First-principles data

formula	space group	system	method	remark	conduction band minimum below the vacuum level [eV]
ordered AlP0.4Sb0.6(100) slab	I-4m2, No. 119	4.2 Å film	r2SCAN	-	3.7
Cs2TeCl4Br2(100) slab	I4/mmm, No. 139	7.5 Å film	LDA	-	3.9
clinopyroxene manganese metagermanate(001) slab	-	5.2 Å film	PBEsol	not the ground state	4.0
MgBaO2(100) slab	P4/nmm, No. 129	7.8 Å film	PBEsol	-	1.3
SnCdGe2O6(001) slab	C2/c, No. 15	7.9 Å film	HSE06	-	3.4
PbZrO4(110) slab	I41md, No. 109	9.8 Å film	LDA	-	6.6
ZnCdMgSe3(10-10) slab	P63mc, No. 186	10.8 Å film	HISS	-	3.7
RbFr4Br5(010) slab	Immm, No. 71	14.5 Å film	PBEsol	-	1.7
nickel molybdate(110) slab	Cmcm, No. 63	9.4 Å film	HISS	-	3.0
AuHfN(100) slab	I4/mmm, No. 139	3.9 Å film	r2SCAN	-	3.9
ordered GeHf0.5Ti0.5O3(11-20) slab	R3m, No. 160	5.6 Å film	PBEsol	-	3.1
YHSe2	P21/m, No. 11	two-dimensional structure, 2 layers	HSE06+D3	-	3.9
ordered In0.5Al0.5Bi(110) slab	I-42d, No. 122	7.0 Å film	vdW-DF3-opt1	-	4.4
SnHgTl2Te4(100) slab	I-42m, No. 121	12.6 Å film	mBEEF	-	4.7
Ga2BN2P(100) slab	Imm2, No. 44	6.4 Å film	PBEsol+D3(BJ)	-	3.5
double perovskite PtLa2MgO6(010) slab	-	11.3 Å film	HSE06	-	4.0
AgRbS3(001) slab	C2/c, No. 15	3.5 Å film	LDA	-	2.4
CdTlAsBr6(11-20) slab	P312, No. 149	6.9 Å film	r2SCAN	-	3.8
ordered Cd0.25Zn0.75S0.75Se0.25(010) slab	Cm, No. 8	7.8 Å film	N12-SX	-	3.2
ZrSSe	-	two-dimensional structure	rev-vdW-DF2	doubtful	5.3
Bi2Mg2Ba(101) slab	I4/mmm, No. 139	4.4 Å film	HSE06	-	3.0
rhodium sesquioxide(100) slab	Pbcn, No. 60	10.8 Å film	r²SCAN+SOC	-	3.9
pyroxene-type GaBiO3(001) slab	-	9.9 Å film	HSE06	-	2.3
Sn2Pb5S7(010) slab	P-1, No. 2	13.0 Å film	HSE06	-	3.2